Simulation summary

Task: estimate the DD-PBE0 on HSE06 geometries result for a platinum dopant on a titanium site in rutile (O2Ti) (charge +2, spin 1, about C1 symmetry, nucleus: Pt with 6 O at 1.91 to 1.97 Å, part of the defect, 1.91 Å from the atom with the most spin) (remark: transition-metal guests' couplings missed their lab check; much of the isotropic part may be the PAW potential's error; the orbital term is left out, and may be large).
Answer: isotropic hfcc for ¹⁹⁵Pt -479 MHz

Task: estimate the PBE0-D3(BJ)/SMD//B3LYP-D4 result for V-O bond breaking by acid hydrolysis (H3O⁺, aqueous) in the VO(OH)2-OVO(OH)2 cluster model of V2O5 (reactants plus 3 explicit H2O, etchant conc. 1 M, hydrolysis route) (remark: this method missed its lab check; includes the metal's uptake of water; the metal may hold too few waters; forms with a further bridge, which can be much lower, were left out).
Answer: relative Gibbs energy of the pre-reactive complex (25 °C, separated reactants as zero) 51.0 kJ mol⁻¹ and relative Gibbs energy of the post-reaction complex (25 °C, separated reactants as zero) 72.1 kJ mol⁻¹

Task: estimate the HSE06 on r²SCAN+rVV10 geometries result for P42/nmc-phase Hf0.5Zr0.5O2 with 3.12% Si cation substitution and uncompensated vacancies on 3.12% of the O sites (zero external stress, random alloy modelled by one Zr16Hf15SiO62 SQS) (remark: not checked against measurements).
Answer: theoretical E_g (counting any defect levels) 1.62 eV

Task: estimate the B3LYP-D4/C-PCM result for the first intermediate on the O–O-bond-retaining H2O2 route for aqueous cleavage of the Ga–O bond of Ga(OH)F(H2O)–OGa(OH)2(H2O) (cluster model of Ga2O3) (3 further explicit waters, etchant at 1 mol/L, a path on which the metal first binds the new group; at this point: with the bond whole and a new group other than water on the metal).
Answer: length of the Ga–O bond to the leaving group 1.978 angstrom